Crystal & System & Functional & Remark & Result \\
\hline
an extra Ir atom in amorphous TiN & relaxed from the largest voids, mean over sites & PBEsol on r2SCAN geometries & the same calculation in r2SCAN missed its lab check; a learned potential made the glass; single hops understate the barrier to diffusion & barrier of the easiest single hop 2.37 eV; solution energy at the easiest hop's saddle (against bulk Ir) 3.18 eV \\
gaseous SrCl2 & name: strontium dichloride & PBE0-D3(BJ)//ωB97X-D3(BJ) & not checked against measurements & vertical ionization energy 9.91 eV; adiabatic ionization energy 9.10 eV; vertical electron affinity 1.01 eV; adiabatic electron affinity 1.14 eV; anion vertical detachment energy 1.28 eV \\
non-crystalline Al$_{2}$O$_{3}$ with 7.2 F atoms per square nanometre & reaction Al* + F* + CH3OH(g) → Al(OCH3)* + HF(g) at a top Al atom (originally bonded to 2 O and 2 F), simulation cell with a 1.11 nm² cross-section parallel to the surface & HSE06-D3(BJ)//r2SCAN+rVV10 & not checked against measurements; one patch of a glass that a learned potential made; the surface is metastable, as it has a lower form & reaction energy of the ligand's uptake 0.02 eV \\
amorphous SiO$_{2}$ film surface with an areal OH density of 4.1/nm² & reaction O-H* + Mo(NtBu)2(NMe2)2 → O-Mo(NtBu)2(NMe2)* + HNMe2 (Mo(NtBu)2(NMe2)2 = bis(tert-butylimido)bis(dimethylamido)molybdenum), cell footprint 1.45 nm² & rev-vdW-DF2//r2SCAN+rVV10 & not checked against measurements; one patch of a glass that a learned potential made; the slab has a lower form & reaction energy (from the separated reactants to the adsorbed products) -1.98 eV; reaction energy (from the separated reactants to the separated products) -1.34 eV; desorption energy of the gaseous product 0.64 eV \\